First-principles data

SrCaU2O8 in R-3m by DFT (r2SCAN) → shear elastic modulus 61 GPa, Young's modulus 162 GPa